DFT results

SOGGA gives ScZr2N3 (P-3m1) a V/N of 12 A^3/atom. r2SCAN+D3(BJ)-ATM gives BiCa4Cl2P (P2/m, no. 10) (remark: doubtful) a ⟨ε_∞⟩ of 5.864 and an orientationally averaged refractive index in the long-wavelength limit of 2.422. DFT-r2SCAN predicts that Rb2KAlF6 (P-3m1) has a formation energy from the elements of -3.4 eV/atom. PET-OMat-S (machine-learned potential) gives LiICl2 (P63/mmc) a formation energy from the elements of -1.1 eV/atom. revTPSS gives ordered Sn0.25Si0.75 (P-3m1, no. 164) (with the lattice vectors of GeSi3) a theoretical electronic band gap of 0.0 eV. MACE-MPA-0+D3(BJ) (machine-learned potential) gives LiNOTi (Pmmn, no. 59) (remark: without LO-TO splitting) a highest phonon wavenumber at q = 0 (without LO–TO splitting) of 593 cm^-1. DFT-PBEsol gives Y3Ru2Au (P4/mmm) (-1.5% uniaxial strain along [100]) a min. optical phonon freq. at Γ (imag. as negative) of 57.72 cm^-1. r2SCAN+D3(BJ) predicts that BiInSeSn (P3m1, no. 156) (remark: doubtful: the gap is so narrow that the bands may be inverted) has a hole conductivity effective mass (directional harmonic mean) of 0.152 m₀. DFT-HSE06 predicts that AlGaSeTe3Zn (P1, no. 1) has a theoretical lowest direct bandgap of 2.403 eV. DFT-r2SCAN predicts that B19 PtV (Pmma, no. 51) has an EPC constant λ of 0.724 and an electron MFP at 300 K of 3.884 nm. DFT-PBEsol predicts that BaCa2Zn (P4/mmm) has a bulk modulus B_0 of 19 GPa. DFT-r2SCAN gives HfTaCSb (P63mc) (on the lattice of HfZrCSb) a DOS within ~0.2 eV of E_F of 0.385 states/eV per atom. DFT-r2SCAN gives Ge5S2SnTe4 (Cm, no. 8) (-1% uniaxial deformation along [100]) a maximum first-shell bond length around tellurium of 3.402 Å and an avg. transverse strain ε_T of 0.078 %. DFT-PBEsol gives AcCuF6 (C2/m, no. 12) (at 5 GPa) a V/N of 12 A^3/atom. DFT-HSE06 predicts that Hf3In2Al (P4/mmm) has a theoretical electronic band gap of 0.0 eV. DFT-PBEsol predicts that NbW (Cmmm) has a DOS within ~0.2 eV of E_F of 0.626 states/eV per atom, a mean carrier speed at the Fermi energy of 7.570 10⁵ m/s, an isotropically averaged Drude plasma energy of 8.178 eV and a ρ × λ (directional average) of 6.702 10⁻¹⁶ Ω m².